Simulation summary

GGA-PBE predicts that AgCuO (space group Cmme, no. 67) has an avg. distance from Ag to its 2 NNs of 2.152 Å.
GGA-PBEsol predicts that AgAs2AuK4 (space group C2/m, no. 12) has an avg. distance from Ag to its 2 NNs of 2.520 Å and an avg. distance from Au to its 2 NNs of 2.498 Å.
GGA-PBE gives AgAu3I4In4N4 (space group C2, no. 5) an avg. distance from Ag to its 2 NNs of 2.181 Å and an avg. distance from Au to its 2 NNs of 2.102 Å.
GGA-PBE gives LiNa2AgO2 (space group C2/c) an avg. distance from Ag to its 2 NNs of 2.042 Å and an avg. distance from Na to its 2 NNs of 2.256 Å.